Calculated properties

Compound & Space group & System & Functional & Remark & Result \\
\hline
monoclinic HfO2 & P21/c & In on Hf's site next to interstitial Li, charge +1, spin 1/2, about C1 symmetry, nucleus: O with 3 Hf at 2.04 to 2.12 Å, 2.78 Å from the atom with the most spin & r2SCAN on HSE06 geometries & - & ¹⁷O quadrupole coupling constant 0.80 MHz; net unpaired spin inside the atomic Voronoi polyhedron 0.044 electrons \\
cubic SiC (3C, F-43m) with 6.25% of the silicon atoms replaced by lead (3.0×10²¹ cm⁻³) & - & neutral dopants arranged periodically, fixed undoped r2SCAN cell, without spin-orbit interaction & LAK on r2SCAN geometries & not checked against measurements & host-band free-carrier density normalised to the dopant density 0.00 \\
rhombohedral lithium metatantalate & R3c & decohesion at a (01-12) layer of interstitial hydrogen atoms, LiNbO3 structure type, H coverage 7.12 nm⁻² (2 per primitive cell of the plane), neutral supercell, cut at a 1.03 Å interplanar gap, Li and O terminations & r2SCAN & on a k-mesh that may miss the band edges & theoretical Eg with the two halves rigidly pulled apart by 0.25 Å 2.48 eV; theoretical Eg with the two halves rigidly pulled apart by 0.45 Å 2.35 eV; theoretical Eg with the two halves rigidly pulled apart by 0.65 Å 2.23 eV; theoretical Eg with the two halves rigidly pulled apart by 0.9 Å 2.12 eV; theoretical Eg with the two halves rigidly pulled apart by 1.4 Å 1.97 eV; theoretical Eg with the two halves rigidly pulled apart by 2.2 Å 1.90 eV \\
clean Ta(110) & - & C atom (in C5H12AlO; bonded to 2 H and Al, and to 3 Ta of the surface) of reacted AlMe2(OiPr) (split into C5H12AlO (on Ta) and H (on Ta)), coverage 0.81 × 10¹⁴ cm⁻² & PBEsol ΔSCF on r2SCAN+rVV10 geometries & not checked against measurements; other products may be lower & ΔBE (C 1s, adsorbate-free surface WF added) vs. C bonded to 3 H and Al in the gas-phase DMAI monomer, AlMe2(OiPr) -1.24 eV \\
clean Al(111) & - & surface Al atom (bonded to 7 Al, and to C of the adsorbate; 0.2 Å above the adsorbate-free surface's top heavy atom) beside intact adsorbed CO2, coverage 0.91 × 10¹⁴ cm⁻² & RPBE ΔSCF on r2SCAN+rVV10 geometries & its lab check passed, but had no case like this; at best metastable, as a reacted form is lower & BE(Al 2p3/2) relative to the Fermi edge with single-line experimental calibration 72.67 eV; Al 2p3/2 binding energy shift relative to the substrate peak 0.02 eV \\
amorphous Ga2O3 & - & O atom (neighbours Ga at 1.85 Å (which has 4 O), Ga at 1.85 Å (4 O), Ga at 1.92 Å (3 O); 3.68 Å from the defect) at an O vacancy holding one H (charge 0; as H on metal; the missing O was bonded to 3 Ga; nearest metals Ga at 1.8 Å, Ga at 2.3 Å, Ga at 2.8 Å, Ga at 3.1 Å and Ga at 3.6 Å) & r2SCAN & a learned potential made the glass; this form is never the stable one in HSE06 & s-orbital spin population in the atom's PAW sphere 0.018 electrons; spin-up minus spin-down p occupancy of the atom's PAW sphere 0.049 electrons \\
bare Mo(110) & - & band of the Si-C stretch of CH3 bonded to Si (one mode per cell) at the reacting site after the step SiMe3(NMe2) → SiMe3* + NMe2*, 1.1 nm² cell & rev-vdW-DF2 & the product may have lower forms & mean internuclear distance r of the bonds taking part in the stretch 1.909 angstrom \\
H2O2-mediated cleavage of the Sn–N bond in aqueous solution (O–O bond preserved, oxidised tin nitride surface modelled as a SnF3-NHSn(OH)3 cluster) & - & plus 3 explicit H2O, etchant conc. 1 M, route beginning with attachment of the incoming group to the metal & PBE0-D3(BJ)/SMD//B3LYP-D4 & this method missed its lab check; includes the metal's uptake of water; the metal may hold too few waters; forms with a further bridge, which can be much lower, were left out & relative Gibbs energy of the pre-reactive complex (25 °C, separated reactants as zero) -153.3 kJ/mol; ΔG_TS1 relative to the sum of the isolated reactants (Sn–O bond making, T = 25 °C) -106.2 kJ/mol; G(first intermediate) − G(separated reactants) at 25 °C (intermediate with the bond intact and a new non-water group on the metal) -150.3 kJ/mol; TS2 free energy referenced to the free reactants (H-transfer step, T = 25 °C) -142.5 kJ/mol; Gibbs energy of the 2nd intermediate with respect to the infinitely separated reactants at 25 °C (bond retained, new group other than water coordinated to the metal) -145.9 kJ/mol; G_rel of the 3rd TS (Sn-N bond-breaking step, T = 25 °C, zero at isolated reactants) -68.3 kJ/mol \\
Ni(tmeda)Cl2 + Cl → Ni(CH3N(CH3)CH2CHN(CH3)CH3)Cl2 + HCl (gas-phase abstraction) & - & tmeda: tetramethylethylenediamine & ωB97X-D3(BJ) & spin-contaminated & Hirshfeld partial charge on the Ni atom of the first product 0.19 e \\
amorphous In-Ga-Zn oxide (In:Ga:Zn = 1:4:1) & - & O atom (bonded to 1 In and 2 Ga; 3.32 Å from the defect) at interstitial H (charge +1; as a hydroxyl; nearest metals Ga at 2.4 Å, Zn at 2.5 Å, Ga at 3.1 Å, Ga at 3.2 Å and Ga at 3.3 Å) & r2SCAN & not checked against measurements; a learned potential made the glass; includes a lasting rearrangement of the glass; without the cell's charged background, about 0.2 eV higher per unit of positive charge; with the core hole its sign may differ & initial-state ΔBE(O 1s) vs. the O mean in the defect-free film 0.14 eV; ΔEB(O 1s, initial state) with respect to the same site in the defect-free cell -0.10 eV \\
TiN/o-HfO2/TiN stack in short circuit ((001)-oriented Pca2_1 film, Ti-terminated (111) electrodes) & - & 8 cation planes thick, rock-salt TiN strained to fit the film, abrupt single-domain model, polarization counted from cubic fluorite, with 1/2 F added for each outermost cation at its top interface, polarized away from the top interface, at the interface that the polarization points toward & r2SCAN+rVV10 & not checked against measurements & area-normalised count of contacts from film oxygen to electrode titanium 12.7 per nm²; shortest distance from a film oxygen atom to an electrode titanium atom 1.97 angstrom; interatomic distance averaged over O(film)···Ti(electrode) contacts 2.12 angstrom; area-normalised count of contacts from film hafnium to electrode titanium 28.0 per nm²; shortest distance from a film hafnium atom to an electrode titanium atom 2.85 angstrom; interatomic distance averaged over Hf(film)···Ti(electrode) contacts 3.30 angstrom \\
amorphous In-Zn oxide (In:Zn = 1:2) & - & O atom (bonded to 1 In and 3 Zn at 2.01 to 2.21 Å), defect-free, quenched sample 7 & r2SCAN with semicore states & such values missed their lab check; a learned potential made the glass & ¹⁷O C_Q 3.22 MHz \\
cleavage of AlH(CH3)2* into Al(CH3)2* and H* on the (110) face of Al/Ni-terminated NiAl predosed with 1.2 iPr-dad per square nanometre & - & 1.64 nm² cell, iPr-dad: 1,4-diisopropyl-1,4-diazabutadiene & harmonic transition-state theory on RPBE//rev-vdW-DF2 & - & log₁₀ of the forward rate constant kf (s⁻¹) at 200 °C 11.8; log₁₀ of the forward rate constant kf (s⁻¹) at 300 °C 12.0; log₁₀ of the forward rate constant kf (s⁻¹) at 400 °C 12.2; log10 of the reverse reaction rate per site in s⁻¹ at unit coverages and 300 °C 11.3; common logarithm of the reaction probability per surface collision from the gas phase at 300 °C, layer blocking not included -0.1 \\
non-crystalline Ga-Zn oxide of metal composition Ga:Zn = 2:1 & - & O atom (of a hydroxyl; neighbours Ga at 2.03 Å (which has 5 O), Ga at 2.04 Å (5 O), Zn at 2.11 Å (4 O); H at 0.975 Å; 0.97 Å from the defect) at an O vacancy holding two H (charge +2; as one H on metal and a hydroxyl; the missing O was bonded to 2 Ga and 1 Zn; nearest metals Zn at 1.7 Å, Ga at 1.8 Å, Ga at 3.1 Å, Ga at 3.3 Å and Ga at 3.3 Å) & r2SCAN ΔSCF & a learned potential made the glass; includes a lasting rearrangement of the glass; without the cell's charged background, about 0.2 eV higher per unit of positive charge & O 1s core-level shift (CLS) from the mean O binding energy in the pristine film 2.17 eV \\
Sb_Ru substitutional defect in amorphous Ru46W28N26 & - & mean of the per-site values & PBEsol on r2SCAN geometries & not checked against measurements; a learned potential made the glass; some hops end in hardly any well; only 1 site gave a value; sites were chosen for an easy hop of the host's atom & ΔE‡ for the hop into a neighboring Ru vacancy 0.06 eV; Ea(vacancy hop) − Ea(Ru self-hop), from barrier difference minus vacancy binding -1.67 eV \\
cubic rhodium aluminide & Pm-3m & S interstitial, P_H2S = P_H2 = 1 bar, solid solution only, compounds not considered & r2SCAN & not checked against measurements; the small cell strains the interstitial, raising its energy & log10 of the sulfur solubility (atoms per host atom) at 100 °C -82.2; log10 of the sulfur solubility (atoms per host atom) at 400 °C -46.5; log10 of the sulfur solubility (atoms per host atom) at 800 °C -29.8 \\